Compound, System, Theory, Remark, Result
amorphous SiOCN with 11 at.% H (Si₄₀O₄₀N₁₈C₁₀H₁₄ model), "reaction Si-C + H2O → Si-OH + H-C of one molecule with one Si-C bond, at one 1.98 Å bond picked for a low transition state and for a low product, with the attacked Si bonded to 2 O, 1 N and 1 C, and the leaving C to 2 H and 2 Si at angles of 97°, 109° and 140° to the bond, with the molecule beside it, before it reacts", r2SCAN+rVV10, the glass is a bond-switching model, atoms-in-molecules (AIM) charge on the Si undergoing attack 3.04 e; Bader charge of the leaving carbon -1.33 e; net Bader charge on the reacting molecule's O -1.29 e; AIM charge on the hydrogen atom being transferred 0.64 e
MoBr₂ on Si-terminated tetragonal MoSi₂(112) with 12.1 preadsorbed O atoms per nm², in-plane cell area 1.24 nm², rev-vdW-DF2, this method missed its lab check on clean surfaces; the surface itself rearranges; a bond is so stretched that an adsorbate may be little more than its pieces; the layer has a lower arrangement that the search missed; may include a further rebuilding of the surface, "formation energy (reference species: Mo(s), HBr(g), H₂(g)) -1.22 eV; shift in adsorption energy vs. the clean surface (positive if weaker) 1.86 eV"
θ-CuAl₂(001) slab with one Rh atom substituted at the Cu site 3.5 Å below its Al-terminated surface, -, RPBE on rescaled rev-vdW-DF2 geometries, the same calculation in rev-vdW-DF2 missed its lab check on pure metals, substitutional energy of Rh at the Cu site (μ_Rh and μ_Cu from the pure solids) -1.76 eV
H₂ adsorbed on the Mo (111) facet, -, r2SCAN+rVV10//rev-vdW-DF2, the same calculation in rev-vdW-DF2 missed its lab check on binding energies, Gibbs free energy change on adsorption (harmonic) at 200 °C and 10 Pa 0.64 eV; Gibbs free energy change on adsorption (harmonic) at 300 °C and 10 Pa 0.83 eV; Gibbs free energy change on adsorption (harmonic) at 400 °C and 10 Pa 1.02 eV
the reaction Al(Me-amd)(CH3)* → Al(CH3)* + Me-amd* on Al/Ni-terminated NiAl(110), "Me-amd: N,N'-dimethylacetamidinate", harmonic transition-state theory on r2SCAN+rVV10//rev-vdW-DF2, the same calculation in rev-vdW-DF2 missed its lab check on barriers; DFT didn't follow the whole path, "200 °C forward rate constant, log10(k/s⁻¹) 6.3; 300 °C forward rate constant, log10(k/s⁻¹) 7.2; 400 °C forward rate constant, log10(k/s⁻¹) 7.8; log10 of the reverse rate coefficient in s⁻¹ per surface site at 300 °C, for unit coverages of the reacting species 10.2"
gaseous Hf(SiH3)4, name: tetrakis(silyl)hafnium, B2GP-PLYP-D3(BJ)//ωB97X-D3(BJ), not checked against measurements, IP_vert 8.93 eV; adiabatic IE with rearrangement upon ionization 6.89 eV; vertical first electron affinity 1.81 eV; EA_ad 2.09 eV; anion VDE 2.29 eV
Si segregant at the Ti-terminated Mo(110)/TiN(111) coincidence interface, "solute coverage 1 atom per 0.98 nm², 14:13 coincidence cell, 0.8° rotation, TiN strained 0.2% and -2.7%", DFT-r2SCAN, "this method missed its lab check; an idealized interface, with no sites tried inside the TiN", "Rice-Wang change in work of separation per solute atom, solute on the TiN fracture surface (negative if embrittling) 0.56 eV; change in work of separation per unit area, solute on the TiN fracture surface 0.09 J/m²"
bare TiN(100) slab, "full inhibitor layer of thiophene (bound by thiophene → C4H3S* + ½ H2), A = 1.78 nm², θ = 3.9 molecules nm⁻²", rev-vdW-DF2//r2SCAN+rVV10, r2SCAN+rVV10 missed its lab check on layers' densities and losses; its electronic state is in doubt; this layer may not form, mean ΔE_r per molecule -0.28 eV; re-adsorption reaction energy of the least strongly bound molecule -0.27 eV